{"formula": "KAg2AsCl6", "sg": "R-3", "xc": "r2SCAN0", "calculated band gap Eg [eV]": 5.21}